Simulation summary

| Compound | Space group | Functional | Remark | Formation energy referenced to the Immm phases of SrO2 and BaO2 [meV atom⁻¹] |
|---|---|---|---|---|
| orthorhombic ordered Ba0.75Sr0.25O2 | Fmmm | HSE06 hybrid DFT | doubtful: the cell and its end members may not have kept one structure | 11.70 |